Computed values

According to DFT (r2SCAN), an O atom (bonded to 3 Ga at 1.82 to 2.00 Å) in amorphous In-Ga-O with In:Ga = 1:5 (defect-free, quenched sample 4) (remark: such values missed their lab check; a learned potential made the glass) has a C_Q (e²qQ/h) of ¹⁷O of 4.82 MHz and an EFG tensor asymmetry of 0.77.
At the DFT (r2SCAN) level, an O atom (bonded to 3 In; to 3 In and 1 Ga without the defect; 2.92 Å from the defect) at interstitial H (charge -1; as a hydroxyl; nearest metals Ga at 2.5 Å, In at 2.7 Å, In at 2.8 Å, In at 3.0 Å and In at 3.1 Å) in amorphous In-Ga-O with In:Ga = 2:1 (remark: such values missed their lab check; a learned potential made the glass; it may ionize in a larger cell; metals trap two of the electrons, and in HSE06 such forms are almost never as stable as charge +1; includes a lasting rearrangement of the glass) shows a C_Q (e²qQ/h) of ¹⁷O of 3.96 MHz and an EFG tensor asymmetry of 0.57.
At the HSE06 on r2SCAN geometries level, an O atom (bonded to 2 Ga and 1 Zn; 3.90 Å from the defect) at an O vacancy with one H 2.0 Å away (charge -1; as H on metal; the missing O was bonded to 1 In and 2 Ga; the metals nearest to the vacant site are In at 1.5 Å, Ga at 2.0 Å, Ga at 2.6 Å, Zn at 3.3 Å and Ga at 3.4 Å) in amorphous mixed oxide of indium, gallium and zinc in the atomic proportions 2:3:1 (remark: such values missed their lab check; a learned potential made the glass; it may ionize in a larger cell; metals trap two of the electrons, and in HSE06 such forms are almost never as stable as charge +1) shows a C_Q (e²qQ/h) of ¹⁷O of 5.42 MHz.
According to DFT (r2SCAN), an O atom (bonded to 2 Ga and 1 Zn at 1.81 to 2.03 Å) in amorphous Ga-Zn-O with Ga:Zn = 5:1 (defect-free, quenched sample 6) (remark: such values missed their lab check; a learned potential made the glass; the sign means little, as η is near 1) has a C_Q (e²qQ/h) of ¹⁷O of -5.01 MHz and an EFG tensor asymmetry of 0.90.
According to DFT (r2SCAN), an O atom (of a hydroxyl; neighbours Ga at 2.03 Å (which has 5 O), In at 2.22 Å (6 O), In at 2.23 Å (5 O); H at 0.963 Å; 0.96 Å from the defect) at interstitial H (charge +1; as a hydroxyl; nearest metals Zn at 2.4 Å, Ga at 2.5 Å, Ga at 2.5 Å, In at 2.7 Å and In at 2.8 Å) in amorphous In-Ga-Zn oxide (In:Ga:Zn = 1:4:1) (remark: such values missed their lab check; a learned potential made the glass) has a C_Q (e²qQ/h) of ¹⁷O of -5.88 MHz and an EFG tensor asymmetry of 0.21.
At the DFT (r2SCAN) level, an O atom (bonded to 4 In at 2.07 to 2.29 Å) in amorphous In-Zn oxide (In:Zn = 2:1) (defect-free, quenched sample 3) (remark: such values missed their lab check; a learned potential made the glass) shows a C_Q (e²qQ/h) of ¹⁷O of -2.46 MHz and an EFG tensor asymmetry of 0.57.
At the HSE06 on r2SCAN geometries level, an O atom (bonded to 2 In and 2 Zn; 2.39 Å from the defect) at interstitial H (charge -1; as H on metal; nearest metals In at 1.8 Å, Zn at 2.4 Å, Zn at 2.5 Å, In at 2.8 Å and Zn at 3.0 Å) in amorphous mixed oxide of indium, gallium and zinc in the atomic proportions 2:1:3 (remark: such values missed their lab check; a learned potential made the glass; usually not the lowest form at this charge) shows a C_Q (e²qQ/h) of ¹⁷O of 2.09 MHz.
At the HSE06 on r2SCAN geometries level, an O atom (bonded to 2 Ga and 1 Zn; 1.71 Å from the defect) at interstitial H (charge +1; as a hydroxyl; nearest metals Zn at 2.3 Å, Ga at 2.6 Å, Ga at 2.6 Å, Zn at 2.6 Å and Zn at 2.7 Å) in amorphous Ga-Zn oxide (Ga:Zn = 1:1) (remark: such values missed their lab check; a learned potential made the glass) shows a C_Q (e²qQ/h) of ¹⁷O of 4.94 MHz.
At the LAK on r2SCAN geometries level, an O atom (bonded to 2 Ga and 1 Zn; to 2 Ga and 2 Zn without the defect; 2.83 Å from the defect) at an O vacancy (charge 0; the missing O was bonded to 2 Ga and 2 Zn; nearest metals Zn at 2.1 Å, Ga at 2.2 Å, Ga at 2.2 Å, Zn at 2.3 Å and Ga at 3.5 Å) in amorphous Ga-Zn-O with Ga:Zn = 2:1 (remark: such values missed their lab check; a learned potential made the glass) shows a C_Q (e²qQ/h) of ¹⁷O of 4.25 MHz.
According to HSE06 on r2SCAN geometries, an O atom (bonded to 2 In, 1 Ga and 1 Zn; 2.96 Å from the defect) at interstitial H (charge -1; as H on metal; nearest metals Ga at 1.6 Å, Ga at 2.9 Å, In at 3.0 Å, Zn at 3.5 Å and Ga at 3.5 Å) in amorphous mixed oxide of indium, gallium and zinc in the atomic proportions 3:2:1 (remark: such values missed their lab check; a learned potential made the glass; usually not the lowest form at this charge) has a C_Q (e²qQ/h) of ¹⁷O of -1.97 MHz.
According to LAK on r2SCAN geometries, an O atom (neighbours Ga at 1.87 Å (which has 4 O), Ga at 1.89 Å (4 O), Ga at 1.93 Å (4 O); 1.67 Å from the defect) at an O vacancy (charge +2; the missing O was bonded to 1 In and 2 Ga; nearest metals Ga at 2.0 Å, Ga at 2.1 Å, In at 2.2 Å, Ga at 3.3 Å and Ga at 3.5 Å) in amorphous In-Ga oxide (In:Ga = 1:2) (remark: such values missed their lab check; a learned potential made the glass) has a C_Q (e²qQ/h) of ¹⁷O of 5.60 MHz and an EFG tensor asymmetry of 0.37.
At the DFT (r2SCAN) level, an O atom (bonded to 3 In; to 2 In and 2 Zn without the defect; 1.76 Å from the defect) at an O vacancy with two H 4.3 Å away (charge 0; as two H on metals; the missing O was bonded to 4 In; the metals nearest to the vacant site are In at 2.2 Å, In at 2.7 Å, In at 2.7 Å, In at 2.9 Å and Zn at 3.0 Å) in amorphous In-Zn-O with In:Zn = 1:2 (remark: such values missed their lab check; a learned potential made the glass; includes a lasting rearrangement of the glass) shows a C_Q (e²qQ/h) of ¹⁷O of 4.43 MHz and an EFG tensor asymmetry of 0.74.
At the HSE06 on r2SCAN geometries level, an O atom (bonded to 3 Ga; 2.61 Å from the defect) at an O vacancy with one H 2.9 Å away (charge -1; as H on metal; the missing O was bonded to 3 Ga; the metals nearest to the vacant site are Ga at 1.3 Å, Ga at 1.6 Å, Ga at 2.6 Å, Ga at 3.5 Å and Ga at 3.5 Å) in amorphous-phase Ga2O3 (remark: such values missed their lab check; a learned potential made the glass; metals trap two of the electrons) shows a C_Q (e²qQ/h) of ¹⁷O of 6.59 MHz.
According to LAK on r2SCAN geometries, an O atom (bonded to 4 In; 3.31 Å from the defect) at an O vacancy holding one H (charge +1; as H on metal; the missing O was bonded to 3 In; nearest metals In at 1.9 Å, In at 2.0 Å, In at 2.1 Å, In at 3.6 Å and In at 3.7 Å) in amorphous In-Zn-O with In:Zn = 5:1 (remark: such values missed their lab check; a learned potential made the glass) has a C_Q (e²qQ/h) of ¹⁷O of -2.53 MHz.
At the DFT (r2SCAN) level, an O atom (bonded to 2 Ga and 1 Zn; to 2 Ga and 2 Zn without the defect; 2.67 Å from the defect) at interstitial H (charge -1; as a hydroxyl; nearest metals Zn at 2.5 Å, Zn at 2.6 Å, Ga at 2.7 Å, Zn at 2.7 Å and Ga at 2.7 Å) in amorphous Ga-Zn-O with Ga:Zn = 1:2 (remark: such values missed their lab check; a learned potential made the glass; metals trap two of the electrons, and in HSE06 such forms are almost never as stable as charge +1; includes a lasting rearrangement of the glass) shows a C_Q (e²qQ/h) of ¹⁷O of -4.55 MHz and an EFG tensor asymmetry of 0.74.